Computed values

1. 4H-SiC (P6_3mc), O incorporated on the C sublattice adjacent to B incorporated on the C sublattice, 4H polytype, charge +1, Cs symmetry, local vibrational mode: the only one, mainly a stretch of Si-B: r²SCAN (remark: may lie within the host's longitudinal optical band) proportion of the vibrational mode's kinetic energy localised on the boron of the defect 0.66, fractional contribution to the mode kinetic energy from a Si neighbour 1.85 Å away from the B of the defect 0.13, angle between the c axis and the displacement of the defect B atom 83 degrees
2. monoclinic HfO2 (P2_1/c), interstitial H atom adjacent to Sc incorporated on the Hf sublattice, charge 0, C1 symmetry, local vibrational mode: the 2nd highest of 3, a bend or wag of H across its bond to O: r²SCAN proportion of the vibrational mode's kinetic energy localised on the hydrogen of the defect 0.89, normalized kinetic energy distribution (KED) weight in the mode for a neighboring O atom 0.98 Å away from the defect's H 0.05
3. diamond cubic Si, interstitial C atom adjacent to an Al substitutional, charge -1, Cs symmetry, local vibrational mode: the 3rd highest of 3, mostly of atoms other than the defect's C: r²SCAN fractional contribution to the mode kinetic energy from a Si neighbour 1.80 Å away from the C of the defect 0.36, fractional contribution to the mode kinetic energy from a Si neighbour 1.78 Å away from the C of the defect 0.30, fractional contribution to the mode kinetic energy from a Si neighbour 1.75 Å away from the C of the defect 0.17
4. alpha-quartz SiO2, F incorporated on the O sublattice adjacent to B incorporated on the Si sublattice, charge 0, C1 symmetry, local vibrational mode: the highest of 5, mainly a stretch of O-B: r²SCAN proportion of the vibrational mode's kinetic energy localised on the boron of the defect 0.53, fraction of the mode's kinetic energy on an O atom 1.37 Å from the defect's B (larger fraction of 2 such atoms) 0.27, fraction of the mode's kinetic energy on an O atom 1.37 Å from the defect's B (smaller fraction of 2 such atoms) 0.07, angle between the c axis and the displacement of the defect B atom 50 degrees
5. hexagonal GaN, interstitial H atom adjacent to Zn incorporated on the Ga sublattice, charge 0, C3v symmetry, local vibrational mode: the 3rd highest of 3, mostly of atoms other than the defect's H, in a phonon gap: r²SCAN normalized kinetic energy distribution (KED) weight in the mode for a neighboring N atom 1.01 Å away from the defect's H 0.70, proportion of the vibrational mode's kinetic energy localised on the hydrogen of the defect 0.04